Relaxed structures from a DFT study of an ordered monolayer of the thiol C2H6S (R-SH → RS* + H*, R = ethyl, H* on a surface anion) on bare monoclinic ZrO2(-111)

They can include metastable forms, forms that only their symmetry keeps from distorting, and reference structures, such as a clean host or a free molecule. Many lattices were held, and may come from another functional. Learned potentials proposed many of the starting structures, and made any amorphous part.

A slab (2 C, 6 H, 24 O, 1 S and 12 Zr atoms), relaxed in rev-vdW-DF2 with the first 12 atoms held:
45
Lattice="6.3199 3.705 0 -5.6504 3.705 0 0 0 30" pbc="T T F"
O -3.968 3.232 1
O 5.032 4.147 1.446
O -1.214 4.237 1.537
Zr -2.443 2.347 1.899
O 2.582 4.364 1.927
O 1.8 2.027 2.142
Zr 3.832 2.599 2.155
Zr 0.589 0.353 2.428
Zr 0.657 3.833 2.431
O 0.226 5.848 2.948
O -0.562 2.257 3.149
O -3.377 3.098 3.498
O 3.765 2.972 4.146
O 1.048 3.904 4.52
O 0.246 0.318 4.746
Zr -0.104 5.773 5.064
O -1.4 4.169 5.224
Zr -0.269 2.307 5.317
Zr -3.369 3.569 5.514
O -2.214 1.725 5.622
Zr 2.794 3.863 5.789
O 1.796 1.878 6.114
O 1.651 5.69 6.29
O 4.538 2.927 6.665
O -0.206 2.83 7.372
O -3.003 3.647 7.686
O 2.47 3.764 7.926
Zr 1.534 1.775 8.28
O 0.236 0.205 8.487
Zr 4.56 3.308 8.642
Zr 2.082 5.772 8.576
Zr -1.245 3.583 8.919
O 0.109 5.204 8.892
O -2.16 1.617 9.147
O -2.339 5.45 9.38
O 0.435 2.656 9.977
H 0.973 3.218 10.572
H -0.124 0.522 11.025
S 2.275 6.24 11.061
H -0.128 6.281 11.288
C 0.676 6.986 11.578
C 0.615 7.249 13.078
H 5.294 3.99 13.346
H 0.74 0.538 13.382
H 0.742 6.319 13.652

A slab (2 C, 6 H, 24 O, 1 S and 12 Zr atoms), relaxed in rev-vdW-DF2 with the first 12 atoms held:
45
Lattice="6.3199 3.705 0 -5.6504 3.705 0 0 0 30" pbc="T T F"
O -3.968 3.232 1
O 5.032 4.147 1.446
O -1.214 4.237 1.537
Zr -2.443 2.347 1.899
O 2.582 4.364 1.927
O 1.8 2.027 2.142
Zr 3.832 2.599 2.155
Zr 0.589 0.353 2.428
Zr 0.657 3.833 2.431
O 0.226 5.848 2.948
O -0.562 2.257 3.149
O -3.377 3.098 3.498
O 3.767 2.963 4.146
O 1.051 3.918 4.527
O 0.242 0.312 4.755
Zr -0.097 5.773 5.054
O -1.399 4.165 5.213
Zr -0.28 2.315 5.344
Zr -3.366 3.575 5.512
O -2.225 1.718 5.612
Zr 2.791 3.857 5.787
O 1.788 1.879 6.099
O 1.652 5.697 6.326
O 4.536 2.895 6.658
O -0.228 2.812 7.395
O -2.998 3.666 7.671
O 2.437 3.751 7.901
Zr 1.504 1.786 8.263
O 0.254 0.173 8.518
Zr 2.088 5.768 8.538
Zr 4.572 3.276 8.616
O -2.152 1.547 9.001
Zr -1.31 3.589 9.009
O 0.153 5.193 9.034
O -2.347 5.483 9.37
O 0.412 2.624 9.974
H 0.923 3.203 10.571
S -3.251 2.834 10.901
H -0.451 0.39 11.055
H 1.756 1.342 11.626
C 0.004 0.108 12.017
C -4.138 4.032 11.97
H 0.428 6.47 12.251
H -0.458 0.751 12.785
H -3.699 3.906 12.972
